AgCu₄Sr (space group R3m, No. 160) by DFT-PBEsol (remark: doubtful) -> excess enthalpy over a mechanical mixture of F-43m SrAg₅ and F-43m SrCu₅ 24.87 meV/atom